Relaxed structures from a DFT study of C on Si's site next to Ti on Si's site in SiC (P63mc); 4H polytype, on the Si site with 4 C at 1.88 to 1.89 Å

They can include metastable forms, forms that only their symmetry keeps from distorting, and reference structures, such as a clean host or a free molecule. Many lattices were held, and may come from another functional. Learned potentials proposed many of the starting structures, and made any amorphous part.

A supercell with the defect (81 C, 78 Si and 1 Ti atoms), relaxed in r2SCAN:
160
Lattice="-6.1558 10.6622 0 7.6948 -2.6655 -10.0772 -12.3116 -5.3311 0" pbc="T T T"
Si -6.134 -5.363 -10.071
Si -3.134 -5.363 -10.07
Si -4.613 -2.666 -10.075
Si 4.648 -2.677 -10.066
Si -3.077 5.33 -10.076
Si 0.009 5.379 -10.071
Si 3.051 5.363 -10.07
C -10.789 2.67 -8.397
C -6.161 -5.328 -8.189
C -3.082 -5.328 -8.189
C -7.697 -2.664 -8.19
C -4.614 -2.663 -8.187
C -1.54 -2.671 -8.193
C 1.54 -2.662 -8.187
C 4.608 -2.665 -8.183
C -9.237 -0.002 -8.192
C -6.151 -0.003 -8.19
C -3.075 0.001 -8.192
C 0 -0.002 -8.189
C 3.076 0.003 -8.188
C -4.612 2.665 -8.191
C -1.535 2.668 -8.19
C 1.538 2.664 -8.189
C -6.154 5.334 -8.19
C -3.079 5.331 -8.186
C -0.004 5.33 -8.188
C -7.691 2.668 -8.133
Si -4.622 -6.237 -7.611
Si -6.155 -3.552 -7.561
Si -3.08 -3.554 -7.556
Si 0 -3.552 -7.558
Si -7.695 -0.885 -7.563
Si -4.613 -0.888 -7.554
Si -1.541 -0.892 -7.562
Si 1.54 -0.887 -7.555
Si 4.611 -0.886 -7.556
Si -9.258 1.787 -7.616
Si -6.151 1.774 -7.56
Si -3.074 1.777 -7.558
Si -0.001 1.777 -7.558
Si 3.076 1.777 -7.556
Si -7.695 4.448 -7.56
Si -4.618 4.442 -7.558
Si -1.541 4.443 -7.555
Si 1.535 4.441 -7.56
Si -3.082 7.107 -7.553
Si 0.008 7.118 -7.608
C -7.705 -6.214 -5.657
C -9.236 -3.553 -5.656
C -6.155 -3.553 -5.667
C -3.078 -3.552 -5.66
C -10.776 -0.895 -5.665
C -7.695 -0.883 -5.67
C -4.614 -0.886 -5.658
C -1.543 -0.891 -5.668
C 1.538 -0.886 -5.657
C -12.301 1.785 -5.698
C -9.255 1.782 -5.698
C -6.153 1.775 -5.663
C -3.077 1.777 -5.661
C -0.004 1.777 -5.664
C -10.773 4.427 -5.699
C -4.619 4.442 -5.662
C -1.541 4.442 -5.657
C -7.694 4.451 -5.665
C -6.158 7.111 -5.662
C -3.083 7.11 -5.657
Si -6.151 -5.335 -5.057
Si -9.239 0.003 -5.054
Si -0.007 0 -5.052
Si -10.774 2.665 -5.051
Si -7.702 2.665 -5.063
Si -9.236 5.328 -5.051
Si 0.002 5.336 -5.052
Si -1.534 7.997 -5.054
Si -9.242 -5.325 -5.019
Si -7.693 -2.66 -5.045
Si -4.616 -2.664 -5.038
Si -1.537 -2.663 -5.031
Si -6.154 0.002 -5.039
Si -3.073 0.002 -5.031
Si -4.617 2.665 -5.039
Si -1.54 2.662 -5.029
Si 1.534 2.661 -5.033
Si -6.157 5.332 -5.039
Si -3.081 5.331 -5.035
Si -4.625 8 -5.031
C -7.693 -2.659 -3.162
C -12.311 0.003 -3.159
C -9.235 -0.004 -3.159
C -6.152 0.001 -3.15
C -0.015 -0.003 -3.178
C -13.843 2.661 -3.165
C -10.77 2.664 -3.16
C -7.699 2.66 -3.165
C -4.617 2.665 -3.151
C -12.303 5.326 -3.167
C -9.233 5.331 -3.158
C -6.157 5.33 -3.152
C -9.249 -5.324 -3.098
C -10.782 -2.675 -3.14
C -4.617 -2.666 -3.149
C -3.07 0.002 -3.135
C -1.539 2.654 -3.131
C -3.081 5.331 -3.144
C -7.69 8.005 -3.135
C -4.634 8.003 -3.138
Si -10.842 -4.451 -2.491
Si -7.672 -4.429 -2.53
Si -12.316 -1.773 -2.515
Si -9.238 -1.788 -2.526
Si -6.154 -1.774 -2.519
Si -3.08 -1.777 -2.511
Si -13.848 0.886 -2.521
Si -10.77 0.887 -2.526
Si -7.694 0.884 -2.526
Si -4.61 0.89 -2.517
Si -1.517 0.868 -2.487
Si -15.387 3.528 -2.527
Si -3.078 3.549 -2.515
Si -12.307 3.552 -2.528
Si -9.23 3.554 -2.527
Si -6.159 3.55 -2.526
Si -10.768 6.218 -2.522
Si -7.69 6.225 -2.522
Si -4.624 6.222 -2.515
Si -6.163 8.925 -2.49
C -15.379 3.432 -0.659
C -13.747 6.276 -0.668
C -11.078 -4.501 -0.586
C -12.323 -1.763 -0.622
C -9.255 -1.822 -0.63
C -6.146 -1.761 -0.623
C -1.41 0.791 -0.555
C -13.84 0.874 -0.625
C -10.766 0.885 -0.629
C -7.692 0.876 -0.627
C -4.586 0.893 -0.623
C -6.156 3.549 -0.628
C -3.068 3.535 -0.622
C -12.303 3.55 -0.631
C -9.222 3.562 -0.629
C -10.75 6.219 -0.626
C -4.637 6.231 -0.622
C -7.672 6.252 -0.626
C -9.241 8.884 -0.619
C -6.169 9.083 -0.562
Ti -15.438 5.336 -0.079
Si -7.681 -2.656 -0.003
Si -15.388 0.002 -0.001
Si -9.239 -0.022 -0.004
Si -6.138 0.006 0
C -0.047 0.014 -0.004
Si -13.834 2.646 0
Si -10.762 2.666 -0.005
Si -7.694 2.659 -0.002
Si -4.612 2.666 0
Si -12.289 5.331 -0.004
Si -9.215 5.345 -0.002
Si -6.158 5.33 -0.001
